Relaxed structures from a DFT study of interstitial O near the interface of orthorhombic Hf0.5Zr0.5O2(100) on amorphous SiO2

They can include metastable forms and reference structures, such as a clean host or a free molecule. Learned potentials proposed many of the starting structures, and made any amorphous part.

A periodic cell (Hf50O349Si74Zr50), relaxed in HSE06:
523
Lattice="11.3553 11.343 0 -11.2586 11.343 0 0 0 25.8547" pbc="T T T"
O -1.578 19.331 0.035
O 2.842 5.984 0.138
O -0.341 10.35 0.065
O -0.047 21.585 0.064
O -6.342 7.648 0.24
O 4.788 7.698 0.227
O -4.499 12.416 0.18
O 6.798 12.377 0.189
O 2.937 17.34 0.153
O 7.193 8.809 0.293
O -4.028 8.851 0.274
O 9.356 13.209 0.282
O -1.93 13.259 0.274
O 0.396 18.124 0.331
O 0.296 6.704 0.364
O -8.846 10.922 0.381
O 2.438 10.871 0.384
O -6.354 15.509 0.417
O 4.949 15.473 0.414
Zr 2.44 13.119 0.899
Zr -2.213 4.099 0.958
Hf 1.055 4.922 0.975
Zr -8.838 13.16 0.963
Zr -2.137 15.465 0.953
Hf 1.156 16.303 0.955
Zr 0.023 8.622 1.094
Hf -7.735 9.296 1.067
Zr 0.04 19.927 1.222
Zr 4.629 5.871 1.298
Hf 3.61 9.46 1.326
Zr -4.457 10.701 1.29
Zr 6.857 10.685 1.315
Zr 4.703 17.184 1.298
Hf -3.057 7.391 1.409
Hf 10.52 11.939 1.442
Hf -0.762 11.955 1.4
Hf -5.341 14.14 1.365
Hf 5.938 14.106 1.369
Hf -3.032 18.737 1.419
O 8.803 10.73 1.747
O 1.909 8.415 1.845
O -2.524 10.776 1.792
O 4.287 12.905 1.793
O -7.009 12.969 1.786
O -0.343 15.053 1.842
O -0.415 3.683 1.855
O -4.715 6.201 1.881
O -4.696 17.579 1.873
O 1.915 19.808 1.896
O -5.969 10.093 2.416
O -3.566 14.676 2.427
O 2.065 14.742 2.438
O 7.725 14.656 2.438
O 0.934 1.087 2.463
O 2.009 3.398 2.451
O -1.367 7.918 2.539
O 5.341 10.095 2.471
O 0.994 12.427 2.475
O -2.42 5.598 2.594
O 3.21 5.58 2.649
O -2.385 16.962 2.596
O -1.35 19.272 2.58
O -7.146 7.923 2.664
O 4.171 7.919 2.743
O -0.245 10.216 2.661
O 3.255 16.934 2.652
O -0.226 21.573 2.703
O -4.781 12.379 2.75
O 6.533 12.359 2.762
O 0.758 17.499 2.941
O 0.722 6.105 2.961
O -3.799 8.678 2.97
O 7.497 8.702 2.98
O 3.035 10.7 3.022
O -8.281 10.753 3.028
O -5.957 15.385 3.014
O 5.336 15.372 3.006
O -1.515 1.616 3.111
O -1.452 12.984 3.116
Zr 0.256 2.845 3.634
Zr 2.398 7.305 3.621
Zr -6.651 11.856 3.622
Zr 0.309 14.188 3.613
Zr 2.476 18.673 3.62
Zr -4.251 5.114 3.653
Zr -2.014 9.695 3.688
Zr 9.278 9.694 3.745
Zr 4.68 11.883 3.662
Zr -4.199 16.454 3.659
Hf 3.436 4.075 4.02
Hf -1.003 6.31 4.006
Hf -5.643 8.591 3.964
Hf 5.677 8.577 4.022
Hf -10.038 10.881 3.987
Hf 1.24 10.888 3.99
Hf -3.287 13.148 4.016
Hf 8.012 13.161 4.032
Hf 3.467 15.423 4.009
Hf -0.947 17.641 4.027
O -0.961 4.242 4.527
O -5.47 6.533 4.475
O 5.863 6.533 4.504
O 1.275 8.796 4.497
O -3.182 11.097 4.534
O 8.11 11.108 4.54
O -7.739 13.337 4.468
O 3.56 13.334 4.467
O -0.901 15.593 4.526
O 1.316 20.143 4.511
O 0.52 1.281 5.03
O -1.723 8.102 5.049
O -6.23 10.346 5.027
O 0.568 12.63 5.037
O 2.772 5.812 5.119
O 5.075 10.348 5.051
O -3.944 14.902 5.055
O 7.356 14.905 5.066
O 2.809 17.162 5.116
O -1.676 19.439 5.068
O 1.69 3.55 5.236
O -2.825 5.83 5.219
O 1.74 14.893 5.237
O -2.772 17.168 5.233
O -7.346 8.081 5.266
O 3.982 8.073 5.315
O -0.562 10.383 5.256
O -5.051 12.634 5.345
O 6.233 12.641 5.334
O -0.531 21.721 5.282
O 0.203 6.542 5.705
O -4.338 8.822 5.671
O 6.992 8.836 5.694
O -8.815 11.097 5.713
O 2.495 11.097 5.699
O -6.558 15.607 5.712
O 4.74 15.61 5.707
O 0.247 17.884 5.719
O -2.076 13.375 5.76
O 9.231 13.374 5.759
Zr -2.192 4.091 6.3
Zr 4.584 6.336 6.304
Zr 0.083 8.63 6.265
Zr -4.437 10.887 6.281
Zr 6.863 10.9 6.304
Zr -8.94 13.145 6.288
Zr 2.36 13.145 6.29
Zr -2.141 15.426 6.301
Zr 4.63 17.688 6.28
Zr 0.136 19.976 6.278
Hf -3.176 7.433 6.585
Hf -7.643 9.684 6.612
Hf 3.656 9.683 6.625
Hf -0.887 11.98 6.611
Hf 10.422 11.979 6.618
Hf -3.121 18.769 6.607
Hf 1.368 5.14 6.655
Hf -5.388 14.223 6.664
Hf 5.907 14.237 6.667
Hf 1.419 16.482 6.658
O -4.875 6.248 7.109
O 1.924 8.579 7.136
O -4.823 17.6 7.128
O 1.979 19.924 7.139
O -0.356 3.998 7.172
O -2.62 10.85 7.178
O 8.684 10.854 7.189
O -7.117 13.104 7.192
O 4.187 13.103 7.192
O -0.306 15.339 7.175
O 0.833 1.143 7.591
O -1.406 7.967 7.635
O 0.88 12.484 7.595
O -1.354 19.31 7.65
O 3.145 5.671 7.692
O -5.892 10.249 7.65
O 5.414 10.245 7.663
O -3.626 14.791 7.72
O 7.679 14.791 7.72
O 3.199 17.016 7.688
O -2.528 5.703 7.839
O -0.267 10.227 7.822
O -0.218 21.571 7.831
O 1.994 3.406 7.938
O -7.03 7.994 7.868
O 4.269 7.996 7.896
O 2.04 14.748 7.941
O -2.476 17.044 7.851
O -4.73 12.518 7.987
O 6.575 12.516 7.979
O 0.762 6.286 8.334
O -3.777 8.586 8.318
O 7.532 8.585 8.335
O 0.815 17.629 8.339
O -1.526 1.774 8.421
O -8.228 10.839 8.367
O 3.074 10.845 8.37
O -1.477 13.117 8.419
O -6.007 15.325 8.415
O 5.297 15.322 8.415
Zr 0.186 2.896 8.948
Zr -4.361 5.236 8.909
Zr 2.502 7.444 8.886
Zr -2.077 9.749 8.882
Zr 9.232 9.749 8.891
Zr -4.31 16.575 8.919
Zr 2.557 18.789 8.88
Zr -6.506 11.994 8.96
Zr 4.798 11.995 8.964
Zr 0.231 14.239 8.952
Hf -10.074 10.832 9.147
Hf 1.225 10.837 9.146
Hf -1.09 6.433 9.176
Hf -1.037 17.775 9.187
Hf 3.433 4.049 9.349
Hf -5.594 8.722 9.284
Hf 5.713 8.719 9.297
Hf -3.318 13.283 9.353
Hf 7.989 13.286 9.351
Hf 3.477 15.395 9.351
O -5.594 6.629 9.682
O 5.718 6.627 9.694
O 1.224 8.787 9.656
O 1.271 20.125 9.658
O -0.983 4.372 9.824
O -0.93 15.715 9.832
O -2.991 11.295 9.973
O 8.317 11.297 9.98
O -7.708 13.327 9.995
O 3.597 13.328 9.998
O 0.657 1.23 10.094
O 0.697 12.574 10.102
O -1.695 8.172 10.226
O -6.125 10.485 10.241
O 5.174 10.486 10.249
O -1.646 19.516 10.237
O 2.742 5.841 10.253
O 2.788 17.187 10.253
O -2.885 5.99 10.396
O -0.581 10.394 10.36
O -3.944 15.065 10.413
O 7.36 15.068 10.406
O -2.832 17.331 10.406
O -0.531 21.738 10.366
O -7.406 8.22 10.546
O 1.616 3.558 10.623
O 3.903 8.216 10.559
O -5.049 12.814 10.636
O 6.254 12.815 10.629
O 1.666 14.901 10.629
O -4.272 8.981 10.935
O 7.031 8.981 10.95
O 0.019 6.574 11.004
O -6.585 15.667 11.046
O 4.72 15.673 11.043
O 0.069 17.917 11.013
O -2.139 2.234 11.139
O -9.027 10.862 11.118
O 2.28 10.865 11.117
O -2.085 13.576 11.14
Zr 4.466 6.421 11.448
Zr 0.133 8.684 11.444
Zr 4.51 17.771 11.442
Zr 0.182 20.028 11.449
Zr -2.259 4.299 11.49
Zr -9.074 12.908 11.509
Zr 2.231 12.909 11.514
Zr -2.208 15.639 11.498
Zr -4.562 10.984 11.684
Zr 6.74 10.987 11.687
Hf -1.269 11.773 11.662
Hf 10.028 11.771 11.663
Hf 1.237 5.282 11.846
Hf -3.068 7.581 11.828
Hf -3.019 18.92 11.837
Hf 1.286 16.624 11.854
O -4.918 6.413 12.147
Hf -5.346 14.409 12.11
Hf 5.957 14.412 12.105
O 6.392 6.401 12.157
O 1.82 8.264 12.287
Hf -7.953 9.523 12.323
Hf 3.357 9.519 12.311
O 1.869 19.61 12.295
O -0.438 4.011 12.507
O -0.389 15.352 12.52
O 0.275 1.501 12.586
O -2.848 11.15 12.592
O 8.452 11.153 12.6
O 0.326 12.846 12.6
O 3.007 5.837 12.826
O 3.056 17.189 12.827
O -1.414 8.209 12.877
O -0.342 10.352 12.94
O -1.364 19.549 12.883
O -0.302 21.696 12.944
O -2.526 5.829 12.985
O -7.793 12.353 12.968
O 3.51 12.36 12.974
O -2.473 17.17 12.994
O -6.139 10.419 13.085
O 5.165 10.421 13.085
O -5.177 12.634 13.139
O 6.124 12.637 13.133
O -6.685 7.773 13.174
O 4.625 7.762 13.181
O -3.8 15.178 13.229
O 7.499 15.184 13.22
O 1.893 3.292 13.264
O 1.942 14.642 13.276
Si 0.282 2.884 13.398
Si 0.332 14.229 13.414
O -4.012 8.32 13.519
O 7.296 8.309 13.53
Si -5.195 7.275 13.561
Si 6.114 7.263 13.57
O -6.728 14.78 13.568
O 4.581 14.788 13.566
O 0.803 5.867 13.764
Si -6.47 11.874 13.784
Si 4.834 11.876 13.784
O 0.854 17.214 13.771
Si -0.973 9.303 14.017
Si -0.929 20.646 14.021
Si -3.498 5.185 14.136
Si -3.441 16.523 14.147
O -8.599 9.883 14.187
O 2.712 9.876 14.174
Si 2.276 6.141 14.315
Si 2.327 17.495 14.319
Si 3.163 3.526 14.377
Si 3.217 14.88 14.381
O -4.82 6.057 14.603
O -4.766 17.39 14.614
O -0.277 2.679 14.847
O 0.306 8.745 14.812
O 0.349 20.095 14.822
O -0.222 14.026 14.867
O -2.1 9.619 15.132
O 9.194 9.611 15.131
O 2.891 4.904 15.164
O 2.528 7.457 15.19
Si 1.875 8.945 15.174
O 2.951 16.261 15.166
O 2.573 18.81 15.198
Si 1.917 20.298 15.189
O -6.504 12.033 15.411
O 4.806 12.036 15.41
O -2.632 5.006 15.483
O -8.4 13.713 15.471
O 2.921 13.73 15.483
O -2.569 16.349 15.492
O -10.911 11.642 15.98
O 0.39 11.645 15.992
Si -0.248 1.777 16.184
Si -0.213 13.119 16.202
O -1.803 7.367 16.444
Si -7.167 13.188 16.369
Si 4.157 13.196 16.372
O -6.214 14.505 16.54
O 5.125 14.503 16.544
O -1.759 18.711 16.465
Si -2.092 8.956 16.626
O -1.768 12.939 16.596
O 9.558 12.943 16.593
Si -2.062 20.3 16.628
Si -1.91 5.782 16.719
O 1.788 9.562 16.688
Si -1.867 17.126 16.74
O 1.818 20.911 16.708
O -0.513 5.025 17.028
Si 0.549 10.495 17.148
O -0.474 16.37 17.076
Si 0.575 21.849 17.153
O 0.55 2.652 17.282
O 0.57 13.987 17.317
O -3.783 14.427 17.331
O -3.511 9.164 17.432
O 7.771 9.163 17.426
O -0.847 9.678 17.392
O 7.554 14.413 17.355
O -0.826 21.037 17.392
Si -5.242 14.935 17.756
Si 6.094 14.926 17.767
O -7.6 12.757 17.876
O 3.719 12.765 17.876
Si -2.58 13.52 17.86
Si 8.768 13.517 17.873
Si -0.213 3.828 18.091
O -2.674 5.58 18.112
Si -0.194 15.16 18.131
O -2.656 16.924 18.119
O -5.19 16.51 18.152
O 6.149 16.501 18.163
O 0.87 11.314 18.506
O -10.503 11.353 18.509
O -1.546 3.107 18.7
O -3.195 12.29 18.686
O 8.19 12.274 18.705
O -1.545 14.444 18.706
Si -4.223 8.925 18.898
Si 7.059 8.929 18.893
Si -3.966 5.818 19.013
Si -3.953 17.165 19.009
O -5.725 14.109 19.056
O 5.609 14.09 19.059
O -5.837 9.062 19.187
O 5.448 9.081 19.195
O 0.69 4.359 19.29
O -3.987 7.391 19.294
O 7.28 7.393 19.289
Si -7.031 13.208 19.346
Si 4.292 13.205 19.347
O 0.69 15.664 19.357
O 1.264 6.93 19.69
O 1.329 18.223 19.693
O -3.519 9.97 19.911
O 7.78 9.958 19.907
Si 0.316 10.984 19.986
Si -2.816 11.417 19.986
Si 8.502 11.392 20.014
O 0.638 20.701 20.025
Si 0.359 22.271 19.989
O -1.244 11.255 20.077
O -6.581 11.894 20.141
O 4.725 11.882 20.138
O 0.563 9.415 20.152
O 10.066 11.192 20.19
Si 1.145 5.455 20.349
O -3.831 5.076 20.434
O -8.209 8.693 20.42
O 3.077 8.72 20.439
O -7.986 14.024 20.388
O 3.353 14.024 20.397
O -3.832 16.428 20.434
Si 1.196 16.767 20.389
Si 1.539 8.245 20.601
Si -6.606 8.792 20.612
Si 4.68 8.818 20.621
Si 1.606 19.56 20.564
O 2.598 5.11 20.937
O 2.658 16.431 20.948
O -10.247 11.74 21.148
O 1.017 11.883 21.108
O -6.213 15.723 21.249
O 5.127 15.741 21.204
O -3.27 12.245 21.272
O 8 12.219 21.28
Si 3.533 3.915 21.439
O -6.082 7.459 21.367
O 5.198 7.476 21.372
Si 3.625 15.262 21.442
O 0.13 5.522 21.615
O -6.248 9.948 21.692
O 5.038 9.961 21.712
Si -6.577 11.515 21.718
Si 4.696 11.529 21.722
Si -4.703 15.976 21.713
Si 6.631 15.971 21.701
O 0.218 16.877 21.679
O 1.058 7.904 22.115
O 1.098 19.297 22.084
O -4.059 14.615 22.267
O 7.254 14.6 22.26
O -7.992 11.768 22.395
O 3.268 11.78 22.367
Si -4.023 13.018 22.434
Si 7.258 13.007 22.438
O -5.511 12.404 22.539
O 5.761 12.419 22.547
Si -9.568 11.967 22.579
Si 1.696 12.059 22.552
O -4.794 5.773 22.846
Si 0.396 6.589 22.809
Si 0.499 17.981 22.838
Si -5.82 7.029 22.908
Si 5.456 7.041 22.907
O -4.772 17.135 22.852
O 3.317 3.664 23.031
O 3.459 15.023 23.042
O 1.449 13.544 23.139
O 1.369 2.096 23.171
O 4.063 6.668 23.639
O 1.141 10.996 23.618
O -0.94 6.708 23.689
O -10.069 10.89 23.691
O 4.155 18.035 23.66
O -0.851 18.129 23.706
O 1.562 6.129 23.826
O -5.113 8.221 23.768
O 6.094 8.243 23.803
O 8.105 12.736 23.794
O -3.177 12.762 23.791
O 1.675 17.584 23.855
Si 2.478 2.825 24.143
Si 2.575 14.203 24.133
Si 2.783 6.812 24.612
Si 2.892 18.292 24.671
O 2.603 8.47 25.012
O -7.957 13.073 24.976
O 3.385 13.088 24.957
O 1.262 8.962 25.08
Si 1.104 10.849 25.228
O 2.735 19.816 25.18
Si -1.131 6.396 25.287
Si -5.405 8.679 25.272
Si 5.797 8.695 25.311
Si -10.158 11.078 25.277
Si 7.973 13.226 25.3
Si -3.318 13.26 25.293
Si -1.06 17.791 25.293
O 1.852 3.554 25.505
O -0.655 4.74 25.526
O 1.914 14.905 25.495
O -0.569 16.147 25.539
O -6.083 10.1 25.652
O 5.174 10.13 25.737
O 7.476 14.721 25.664
O -3.815 14.757 25.655
O 0.593 1.2 25.794
O -2.676 5.87 25.846
O -1.622 7.951 25.847
O 0.7 12.44 25.779
O -2.607 17.241 25.842
